Compound  Case  Method  Remark  Result
bare TiN(100) slab  Mo(CO)6 adsorbed on a full inhibitor layer of ethanol (bound by EtOH → C2H5O* + ½ H2; 6.7 per nm²), 1.78 nm² periodic slab, gas held at 10 Pa  transition-state theory on optB88-vdW//r²SCAN+rVV10  not checked against measurements; its electronic state is in doubt; with estimated vibrations  log10 of the fractional coverage of physisorbed or chemisorbed intact molecules in equilibrium with the gas at 250 °C, not counting reactions -9.1
bare Ru(0001)  reaction Ru(tmm)(CO)3 → Ru(tmm)(CO)2* + CO* (Ru(tmm)(CO)3 = tricarbonyl(trimethylenemethane)ruthenium) at a full inhibitor layer of octylphosphonic acid (bound by OctPO3H2 → PC8H18O3* + ½ H2; 5.7 per nm²), less one molecule per cell,, 1.57 nm² cell, gas at 10 Pa  transition-state theory on optB88-vdW//r²SCAN+rVV10  not checked against measurements; from a constrained structure, not a true saddle; the final products' energy is unknown; the inhibitors move aside, over an unknown barrier; the reference layer relaxed to a lower form; with estimated vibrations  log10(net TOF / s⁻¹) at 150 °C, without competing reactions -55.1; log10(net TOF / s⁻¹) at 250 °C, without competing reactions -44.8; log10(net TOF / s⁻¹) at 350 °C, without competing reactions -37.8
Cu(100), with half a layer of Cl in fourfold hollows (c(2×2))  tricarbonyl(trimethylenemethane)ruthenium adsorbed, 1.01 nm² cell  r²SCAN+rVV10  -  supercell dipole moment change due to adsorption, positive when the positive end points to the vacuum 0.08 e Å; ΔWF upon adsorption -0.15 eV; shift in the adsorption energy due to zero-point vibrations 0.01 eV; entropy change on adsorption (harmonic approximation, 250 °C, 1 bar) -169 J/(mol K)
amorphous HfO2 with 6.7 OH per nm²  tetrakis(dimethylamido)hafnium adsorbed on a full inhibitor layer of phenylphosphonic acid (bound by PhPO3H2 + OH* → PC6H5O3* + H* + H2O; 3.3 per nm²), less one molecule per cell,, 1.19 nm² cell  transition-state theory on rev-vdW-DF2//r²SCAN+rVV10  not checked against measurements; one patch of a glass that a learned potential made; with estimated vibrations  base-10 logarithm of the rate constant for desorption of the intact molecule in s⁻¹ at 150 °C 11.6
dried amorphous SiO2 surface exposing strained Si sites (free OH density 1.4 nm⁻²)  reaction Ru(EtCp)2 → RuC14H17* + H* (Ru(EtCp)2 = bis(ethylcyclopentadienyl)ruthenium) at a full inhibitor layer of aniline (bound by aniline → C6H6N* + H*; 1.4 per nm²), less one molecule per cell,, 1.45 nm² of surface per supercell  rev-vdW-DF2//r²SCAN+rVV10  not checked against measurements; an unconfirmed saddle; one patch of a glass that a learned potential made; the slab has a lower form  saddle-point energy relative to the isolated reactants -0.38 eV
clean (110) surface of tungsten  Hf(NO3)4 adsorbed on a full inhibitor layer of butanethiol (bound by BuSH → C4H9S* + ½ H2; 6.1 per nm²), less one molecule per cell,, 1.48 nm² of surface per supercell  transition-state theory on rev-vdW-DF2//r²SCAN+rVV10  not checked against measurements; the adsorbed precursor is ionized, so this holds only at about one per cell; the reference layer relaxed to a lower form; with estimated vibrations  activation energy of non-dissociative desorption at 250 °C (Arrhenius) 0.88 eV; base-10 logarithm of the rate constant for desorption of the intact molecule in s⁻¹ at 150 °C 7.1; base-10 logarithm of the rate constant for desorption of the intact molecule in s⁻¹ at 250 °C 9.1; base-10 logarithm of the rate constant for desorption of the intact molecule in s⁻¹ at 350 °C 10.5